First-principles data

At the rev-vdW-DF2//r²SCAN+rVV10 level, the reaction SiH3Cl(g) → SiH3* + Cl* (dissociative adsorption; SiH3 goes to the C atom and Cl to the Si atom) at two bonded surface atoms (bare Si and bare C) on otherwise H-covered 4H-SiC(11-20) (1.07 nm² cell) (remark: not checked against measurements) shows an adsorption energy before reaction (negative if bound) of -0.55 eV and a reaction energy (from the separated reactants to the product) of -2.48 eV. At the r2SCAN level, a Zn atom (with a share of the trapped electrons; neighbours O at 1.95, 2.01 and 2.03 Å; nearest metal In at 2.53 Å; 1.66 Å from the defect) at an O vacancy (charge 0; the missing O was bonded to 2 In and 2 Zn; nearest metals Zn at 1.7 Å, In at 2.2 Å, In at 2.6 Å, Zn at 3.0 Å and Ga at 3.1 Å) in amorphous indium gallium zinc oxide with an atomic ratio of In:Ga:Zn = 1:1:2 (remark: not checked against measurements; a learned potential made the glass; with the core hole its sign may differ) shows an initial-state Zn 1s binding-energy shift (relative to its element's mean in the defect-free film) of 0.67 eV and an initial-state Zn 1s binding-energy shift (relative to the same atom without the defect) of 0.57 eV. According to r²SCAN+rVV10, WCl5(ads) on β-Si3N4(0001), surface termination 6.0 OH/nm² + 6.0 NH/nm² (molecularly adsorbed at 0.67 per nm²) (remark: the surface is metastable, as it has a lower form; a bond of the surface opens) has a shortest bond from adsorbate W to surface O of 1.91 Å, a shortest hydrogen bond (O-H···Cl, from the surface's H to the acceptor) of 2.10 Å and a largest change in W-Cl bond length on adsorption of 0.189 Å. At the DD-r²SCAN level, Co on Ga's site in wurtzite GaN (P63mc) (in its lowest form at each charge) (remark: not checked against measurements) shows a lowest principal value of the elastic dipole (positive if it expands the crystal) (charge 0) of -0.5 eV, a middle principal value of the elastic dipole (positive if it expands the crystal) (charge 0) of -0.3 eV and a highest principal value of the elastic dipole (positive if it expands the crystal) (charge 0) of 1.1 eV.